Calculated properties

second transition state in the aqueous cleavage of the In-O bond of [In(OH)3-OSi(OH)3]⁻ (a cluster model of a silicate of In) by F⁻, 3 further explicit waters, etchant at 1 mol/L, a path on which the metal first binds the new group; at this point: 2 H transfers | B3LYP-D4/C-PCM (remark: continuum solvation is poor at so high a charge) | d(In–O) for the bond to the leaving group: 2.473 Å | magnitude of the imaginary vibrational frequency: 676 cm^-1
gaseous In(OMe)2, name: dimethoxoindium | ωB97X-D3(BJ) | In–O interatomic distance (central atom to ligand): 2.001 Å | O–In–O angle: 112 °